Simulation summary

* an O vacancy with 2 N in place of 2 O beside it near the interface of amorphous Al2O3 on amorphous InGa3Zn2O8, 0.3 Å into the amorphous InGa3Zn2O8 from interface 1: HSE06 (remark: one site in one model; this method missed its lab check) isotropic N-14 hyperfine coupling of the atom with the most spin (charge state +1) 27.5 MHz
* porous organosilicate glass (SiCOH) with two methyl groups to three Si (modelled as Si27C18O45H54), reaction Si-O + NH3 → Si-NH2 + H-O of one molecule with one Si-O bond, at one 1.64 Å bond picked for a low transition state, with the attacked Si bonded to 3 O and 1 C, and the leaving O to 2 Si at an angle of 128° to the bond: r2SCAN+rVV10 (remark: this method missed its lab check on reaction energies; the glass is a bond-switching model) free energy of reaction (each gas at 1 bar, 25 °C) 0.65 eV, free energy of reaction (each gas at 1 bar, 400 °C) 1.24 eV, free energy of reaction (each gas at 1 bar, 900 °C) 1.98 eV
* O at the Al(111)/TiN(111) coincidence interface with Ti-terminated TiN, one solute atom per 0.90 nm², matched at 13:12 surface cells, rotated by 16.1°, TiN strained by -1.7% and -1.7%: r²SCAN (remark: this method missed its lab check; an idealized interface, with no sites tried inside the TiN; the fracture surfaces are metastable; the conductor would break within itself first) Rice-Wang change in the work of separation per solute atom (negative if embrittling) (solute on the Al fracture surface) -0.75 eV, change in the work of separation per area (solute on the Al fracture surface) -0.13 J/m²
* Ti(N(CH3)2)2(C2H4)Cl adsorbed on Al-terminated γ-TiAl(110): r2SCAN+rVV10//rev-vdW-DF2 (remark: the same calculation in rev-vdW-DF2 missed its lab check; the slab's lower magnetic state isn't used) formation energy (against Ti(s), CH4(g), NH3(g), HCl(g) and H2(g)) 1.61 eV
* CoBr(CO)2 → Co(CO)2 + Br (gas phase): PBE0-D3(BJ)//ωB97X-D3(BJ) (remark: not checked against measurements; the double hybrid and the other functionals disagree) bond dissociation energy at 0 K 3.40 eV
* elementary step *N2H4 → 2 *NH2 on Rh(111) in the presence of 4.0 preadsorbed NH species per nm², 1.01 nm² cell: RPBE//rev-vdW-DF2 (remark: any barrier to entering the layer is left out) energy of the transition state relative to the gas-phase reactant 0.24 eV
* NH2/H-terminated GaN(10-10) (one NH2 on each surface Ga, one H on each surface N), band of the N-H stretch of weakly hydrogen-bonded NH bonded to three Ga (6 modes per cell), 1.0 nm² cell: r2SCAN+rVV10 harmonic wavenumber (intensity-weighted mean) 3331 cm-1, harmonic wavenumber with D in place of H 2434 cm-1
* bare Cu(111) vs. a-SiO2 (4.1 OH/nm²), initial uptake of (cyclopentadienyl)tris(dimethylamido)hafnium after the inhibitor methanethiol (100 Pa; a layer with a one-molecule gap in each cell wherever it stays), precursor at 10 Pa: transition-state theory on r2SCAN+rVV10 (no better than guessing on published processes) (remark: this method missed its lab check on sticking probabilities; first steps on ideal surfaces, not a film's selectivity; one patch of a glass that a learned potential made; the slab has a lower form; this approach missed its lab check on selectivity) log10 of the uptake rate on Cu(111) over that on SiO2 (150 °C) -6.1
* gaseous BCl2(NSi2H6), name: dichloro(disilylamino)borane: ωB97M-V//ωB97X-D3(BJ) (remark: not checked against measurements) adiabatic ionization energy 9.74 eV
* CoSi2, (132) surface, fluorite structure, unreconstructed, terrace ending in a whole Si-Co-Si layer, vicinal to (111), second lowest-energy edge termination in PBEsol at midway chemical potentials, whose least coordinated atom is Si with 5 neighbours, stoichiometric: LDA on rescaled PBEsol geometries (remark: not checked against measurements) surface energy 2.29 J/m2
* unsupported 8-cation-layer (111) slab cleaved from ferroelectric o-HfO2 (Pca21), polar axis c, with 1 × (OH⁻ added on the positive face and H⁺ added on the negative face) per 45 Å² cell: r2SCAN+rVV10 (remark: not checked against measurements) mean cation Bader charge in cation layer 1 (counted from the polarization's positive face) 2.65 e, mean cation Bader charge in cation layer 2 (counted from the polarization's positive face) 2.66 e, mean cation Bader charge in cation layer 3 (counted from the polarization's positive face) 2.67 e, mean cation Bader charge in cation layer 4 (counted from the polarization's positive face) 2.66 e, mean cation Bader charge in cation layer 5 (counted from the polarization's positive face) 2.66 e, mean cation Bader charge in cation layer 6 (counted from the polarization's positive face) 2.66 e
* Si(111) surface with each topmost Si atom bonded to one H atom, etch step (*Si)GeCl3 + HCl(g) → *SiH + GeCl4(g) (HCl breaking the last Ge-Si back bond), 1.15 nm² cell: r2SCAN+rVV10 (remark: its k-points omit Γ, so the gap may be too wide) lowest unoccupied level of the slab (after the step, with any gaseous product gone, relative to vacuum) -3.62 eV